Simulation summary

Calculations on the bond scission of adsorbed CH3C(CH3)NC(CH3)(O)O that gives CH3C(CH3)NC(CH3)O* and O* on copper (111) with harmonic transition-state theory on RPBE//rev-vdW-DF2 yield a log10 of the forward rate constant in s⁻¹ at 200 °C of 10.9, a log10 of the forward rate constant in s⁻¹ at 300 °C of 11.2, a log10 of the forward rate constant in s⁻¹ at 400 °C of 11.5 and a log10 of the reverse rate constant in s⁻¹ at 300 °C, per site at unit coverages of 13.1. With ωB97X-D3(BJ), we obtain for gaseous Al(EtCp)Me⁺ (singlet, cation of: (ethylcyclopentadienyl)(methyl)aluminium) a zero-point energy EZP of 4.863 eV. With HSE06 ΔSCF on r2SCAN geometries, we obtain for a Zn atom (neighbours O at 1.87, 1.87 and 2.07 Å; H at 1.81 Å; nearest metal In at 2.93 Å; 1.81 Å from the defect) at an O vacancy holding one H (charge +1; as H on metal; the missing O was bonded to 3 In and 1 Zn; nearest metals Zn at 1.9 Å, In at 2.2 Å, In at 2.3 Å, In at 2.7 Å and Zn at 3.6 Å) in amorphous In-Ga-Zn oxide (In:Ga:Zn = 1:1:2) (remark: not checked against measurements; a learned potential made the glass; includes a lasting rearrangement of the glass; without the cell's charged background, about 0.2 eV higher per unit of positive charge) a Zn 2p chemical shift in binding energy, referenced to the average of all Zn sites in the defect-free film of 0.58 eV. With r2SCAN+rVV10, we obtain for the reaction Mg-O + H2O → Mg-OH + H-O of one molecule with one Mg-O bond in amorphous MgAl2O4 (at one 2.05 Å bond picked as typical, with the attacked Mg bonded to 5 O, and the leaving O to 3 Al and 1 Mg at angles of 96°, 111° and 114° to the bond) (remark: barely checked against measurements; a learned potential made the glass; other bonds change too; probably about 0.2 eV too low, to judge by coupled cluster on molecules; the search is unsure in glasses with a metal; the attacked bond doesn't fully break) a reaction barrier measured from the free molecule and the empty glass of 0.75 eV. Calculations on initially bare InP(110), after adsorbing 8.2 F per nm² (1.47 nm² cell) with r2SCAN+rVV10 (remark: a rebuilt layer, which a real surface needn't reach; this method missed its lab check on level shifts) yield a valence band maximum of the slab's upper half relative to vacuum of -6.58 eV and a conduction band minimum of the slab's upper half relative to vacuum of -5.01 eV. Calculations on monoclinic (P21/c) ZrO2 with Ga on 12.5% of the cation sites and Nb on 12.5% of the cation sites (stress-free, one quasi-random Zr24Ga4Nb4O64 cell) with r2SCAN meta-GGA (remark: not checked against measurements) yield a short lattice constant of the pseudocubic cell of 5.101 Å, an intermediate pseudocubic lattice constant of 5.120 Å and a length of the longest pseudocubic cell edge of 5.349 Å. With DD-PBE0 on HSE06 geometries, we obtain for the N-B pair (N_O–B_Si) in α-quartz SiO2 (charge 0, spin 1, about C1 symmetry, nucleus: O with 1 B at 1.42 Å and 1 Si at 1.60 Å, 2.43 Å from the atom with the most spin) (remark: the ground state is unsure; HSE06, which gave the structure, may spread the hole too far) a ¹⁷O Fermi contact term of -5.15 MHz, a ¹⁷O dipolar hyperfine coupling T (A∥ = a_iso + 2T) of -2.23 MHz, a nuclear quadrupole coupling constant of ¹⁷O of -6.32 MHz and an integrated spin magnetization in the atom's Voronoi volume of 0.023 electrons. With r2SCAN+rVV10, we obtain for the reaction NH2N(CH3)2(g) → NH2* + N(CH3)2* (dissociative adsorption; NH2 goes to the N atom and N(CH3)2 to the Ga atom) at two top atoms that surface each other across a trough (bare Ga and bare N) on clean (10-10) face of GaN (cell cross-section 1.32 nm² parallel to the surface) a r(N-N), bond formed, in the product geometry of 1.50 Å and a d_N-Ga (new bond, final state) of 1.90 Å. Calculations on the gas-phase addition MoO2Br2 + Si2H6 → MoO(SiH3O)(SiH3)Br2 with transition-state theory with Eckart tunneling on PW6B95-D3(BJ)//ωB97X-D3(BJ) (remark: not checked against measurements; may be far slower at low pressure) yield a log10 of the bimolecular rate constant in cm³/(molecule·s) at 100 °C (high-pressure limit) of -32.4, a log10 of the bimolecular rate constant in cm³/(molecule·s) at 200 °C (high-pressure limit) of -28.8, a log10 of the bimolecular rate constant in cm³/(molecule·s) at 300 °C (high-pressure limit) of -26.4 and a log10 of the bimolecular rate constant in cm³/(molecule·s) at 400 °C (high-pressure limit) of -24.7. With PBEsol on r2SCAN geometries, we obtain for Cu migration by the vacancy mechanism in TaB2 (P6/mmm) (on Ta's site, paired with a vacancy of Ta) (remark: not checked against measurements) an Eb(solute–vacancy), with Eb > 0 for attraction of 0.10 eV. With HSE06 on r2SCAN+rVV10 geometries, we obtain for Pbca ZrO2 doped with 6.25% Si on the cation sublattice plus 3.12% uncompensated vacancies on the O sublattice (fully relaxed Zr30Si2O62 supercell, one special quasi-random structure) (remark: not checked against measurements) an offset of the highest occupied level from that of the polar Pca2_1 phase, aligned at the anions of -0.07 eV and a conduction band edge relative to that of the polar Pca21 phase, with levels aligned at the anions of -0.24 eV. Calculations on a metal–ferroelectric–metal stack (P4mm PbTiO3 (001) film, IrAl (001) electrodes with Ir termination, short-circuited) (16 cation planes thick, ending in TiO2 below and PbO above, CsCl-type IrAl strained to fit the film, abrupt single-domain model) with r2SCAN+rVV10 (remark: not checked against measurements) yield a minimum in-plane principal strain applied to the electrode to match the film (positive for tension) of -8.3 % and an electrode ε1 (higher principal value, matched to film, tensile +) of -8.3 %.